bare (010)-oriented β-Ga2O3 surface, surface Ga atom (bonded to 3 O, and to Cl of the adsorbate; 0.2 Å below the adsorbate-free surface's top heavy atom; one of 2 alike) beside reacted AlCl3 (split into AlCl2 (on Ga and O) and Cl (on Ga)), 0.73 nm⁻² coverage
functional: PBEsol ΔSCF on r2SCAN+rVV10 geometries
remark: its lab check passed, but had no case like this; the surface is metastable, as it has a lower form; other products may be lower
Ga 2p3/2 binding energy shift relative to the substrate peak: 0.16 eV

bare In0.5Ga0.5As(110), surface Ga atom (bonded to 3 As, and to N of the adsorbate; 0.6 Å below the adsorbate-free surface's top heavy atom) beside intact adsorbed aniline, coverage 0.69 per nm²
functional: r2SCAN ΔSCF on r2SCAN+rVV10 geometries
remark: its lab check passed, but had no case like this; the alloy is an ordered stand-in
Ga 2p3/2 binding energy shift relative to the substrate peak: 0.08 eV
initial-state part of BE(Ga 2p3/2) − BE(substrate Ga 2p3/2): -0.17 eV
ΔBE_final(Ga 2p3/2) vs. substrate peak: 0.25 eV

clean GaN(10-10) surface, surface Ga atom (bonded to 3 N, and to Cl of the adsorbate; 0.1 Å below the adsorbate-free surface's top heavy atom) beside reacted AlCl3 (split into AlCl2 (on Ga and N) and Cl (on Ga)), 1.01 nm⁻² coverage
functional: PBEsol ΔSCF on r2SCAN+rVV10 geometries
remark: its lab check passed, but had no case like this; other products may be lower
Ga 2p3/2 binding energy shift relative to the substrate peak: 0.94 eV